DFT results

With a learned potential, in random cells that it relaxed and DFT didn't, we obtain for KBaNb2N4 (P4mm, tetragonal) (pair: Ba K) a chemical ordering energy from an ML potential on its own optimized structures, without DFT reoptimization of -5 meV/atom.
With a learned potential, in random cells that it relaxed and DFT didn't, we obtain for Zn2Sn2SbP3 (Pmm2, orthorhombic) (pair: P Sb) a chemical ordering energy from an ML potential on its own optimized structures, without DFT reoptimization of -1 meV/atom.
With a learned potential, in random cells that it relaxed and DFT didn't, we obtain for Fe3Si (Pm-3m, cubic) (pair: Fe Si) a chemical ordering energy from an ML potential on its own optimized structures, without DFT reoptimization of 127 meV/atom.